Computed values

Crystal  Symmetry  Theory  Remark  Magnetic moment [μB/atom]
CuZr2O5 (copper zirconium oxide)  I4/m, No. 87  r2SCAN  -  0.00
CaC2  P2  r2SCAN  -  0.00
chalcopyrite magnesium silicon nitride  -  HSE06  -  0.00
GeIrO3  P2_1/c, No. 14  r2SCAN  -  0.00
CsCuTe3 (cesium copper telluride)  C2/c, No. 15  r2SCAN+rVV10  -  0.00
TaSi (tantalum silicide)  Cmme, No. 67  r2SCAN  -  0.00
Ti2GeO2  P1, No. 1  r2SCAN  the magnetic order is undecided  0.01
Sr2RhSe3F  P4/mmm, No. 123  r2SCAN  -  0.00
NiSn2Te3 (nickel tin telluride)  Cm, No. 8  r2SCAN+rVV10  -  0.00
ZnSc2CrO6 (zinc scandium chromium oxide)  R3, No. 146  r2SCAN+U  -  0.20
In2RuO5  C2/m  r2SCAN  -  0.00
Rh2Si3Bi  P2_1/m, No. 11  r2SCAN  -  0.00
Bi2Sn3Te6 (bismuth tin telluride)  R-3m, No. 166  r2SCAN+rVV10  -  0.00
SiSe  P42/ncm  r2SCAN+rVV10  -  0.00
KAuTe (potassium gold telluride)  P6_3/mmc, No. 194  optB86b-vdW  -  0.00
intermetallic TiWSn2  P-1, No. 2  r2SCAN  the magnetic order is undecided  0.01